1. (112̄0) trigonal Pb₂CdSeTe₂ surface (No. 156), 8.7 Å slab: MS1 (remark: doubtful: it includes the strain energy of another functional's geometry) surface energy 0.16 J/m^2
2. (110) tetragonal In₂GeS surface (No. 122), 6.3 Å slab: HSE06 surface energy 0.48 J/m^2
3. CaTiN2 (Pmmn), (100) surface, 3.6 Å film: HISS (remark: doubtful: it includes the strain energy of another functional's geometry) surface energy 1.22 J/m^2
4. Mo2C (Pnnm), (010) surface, 7.8 Å film: HISS+SOC (remark: doubtful: it includes the strain energy of another functional's geometry) surface energy 3.40 J/m^2
5. (110) tetragonal TiRh₂Al₃ surface (No. 123), 6.2 Å slab: r²SCAN surface energy 1.99 J/m^2
6. (0001) hexagonal Ba₃RuN₃ surface (No. 176), 10.9 Å slab: PET-OMat-S (machine-learned potential) surface energy 0.32 J/m^2
7. (100) tetragonal Na₂HgSnSe₄ surface (No. 82), 6.7 Å slab: HSE06 surface energy 0.20 J/m^2
8. Cu5Al (P-62m), (10-10) surface, 11.5 Å film: PET-OMAD-S (machine-learned potential) surface energy 1.86 J/m^2
9. (010) orthorhombic CaNi₂P₄ surface (No. 70), 4.6 Å slab: HSE06 (remark: doubtful: it includes the strain energy of another functional's geometry) surface energy 0.93 J/m^2
10. (100) orthorhombic Pt₂GeBi surface (No. 57), 7.8 Å slab: rev-vdW-DF2 (remark: doubtful: it includes the strain energy of another functional's geometry) surface energy 0.60 J/m^2
11. AuIn4Sb (R-3m), (11-20) surface, 6.9 Å film: r2SCAN+SOC (remark: doubtful: it includes the strain energy of another functional's geometry) surface energy 0.47 J/m^2
12. Ge9C (Cm), (010) surface, 3.9 Å film: HSE03 (remark: doubtful: it includes the strain energy of another functional's geometry) surface energy 0.79 J/m^2
13. TaTi2Si3 (P2/m), (100) surface, 11.2 Å film: PBEsol surface energy 1.96 J/m^2
14. (101̄0) hexagonal In₃P₂As surface (No. 186), 7.3 Å slab: r²SCAN surface energy 0.56 J/m^2
15. (110) tetragonal RuPtNi₂Al₂ surface (No. 99), 7.9 Å slab: LDA (remark: doubtful: it includes the strain energy of another functional's geometry) surface energy 2.35 J/m^2
16. (101) tetragonal RhPt₅Pd₄ surface (No. 123), 10.9 Å slab: N12 (remark: doubtful: it includes the strain energy of another functional's geometry) surface energy 1.97 J/m^2
17. (010) monoclinic Cd₂Hg₂ZnS₅ surface (No. 8), 8.1 Å slab: SOGGA (remark: doubtful: it includes the strain energy of another functional's geometry) surface energy 0.33 J/m^2
18. Pt3Sb2 (Ibam), (110) surface, 11.1 Å film: r2SCAN+D3(BJ) surface energy 1.79 J/m^2
19. LaPt4CuGa2 (R-3m), (11-20) surface, 10.6 Å film: PBEsol surface energy 1.43 J/m^2
20. (112̄0) hexagonal Ru₂CoNi surface (No. 187), 5.2 Å slab: r²SCAN (remark: doubtful: it includes the strain energy of another functional's geometry) surface energy 2.80 J/m^2
21. (100) tetragonal K₂CdSnS₄ surface (No. 82), 18.1 Å slab: vdW-DF2 (remark: doubtful: it includes the strain energy of another functional's geometry) surface energy 0.29 J/m^2
22. (101̄0) trigonal Sr₂MgS₃ surface (No. 164), 3.5 Å slab: PBEsol surface energy 0.98 J/m^2
23. (110) tetragonal V₅RhPt₄ surface (No. 123), 7.6 Å slab: PET-OMAD-S (machine-learned potential) surface energy 2.86 J/m^2
24. (001) monoclinic MgAg₃ZnGa surface (No. 11), 8.9 Å slab: PBEsol surface energy 0.84 J/m^2